Computed values

With r2SCAN on HSE06 geometries, we obtain for Al on B's site next to B on N's site in h-BN [P63/mmc] (at the measured lattice, charge +3, spin 1/2, about Cs symmetry, nucleus: N with 3 B at 1.43 to 1.49 Å, 3.17 Å from the atom with the most spin, mean of 2 alike) a ¹⁴N nuclear quadrupole coupling constant of 0.93 MHz and a Voronoi atomic spin population ρ of 0.024 electrons.

With HSE06 ΔSCF on r2SCAN geometries, we obtain for an In atom (neighbours O at 2.05, 2.09, 2.11, 2.16 and 2.24 Å; nearest metal In at 3.13 Å; 3.68 Å from the defect) at an O vacancy (charge +2; the missing O was bonded to 3 In and 1 Ga; nearest metals Ga at 2.0 Å, In at 2.3 Å, In at 2.4 Å, In at 2.9 Å and In at 3.5 Å) in amorphous In-Ga-Zn-O (In:Ga:Zn = 10:1:1) (remark: not checked against measurements; a learned potential made the glass; includes a lasting rearrangement of the glass; without the cell's charged background, about 0.2 eV higher per unit of positive charge) an indium 3d core-level binding energy minus its mean value in the film without defects of 0.00 eV.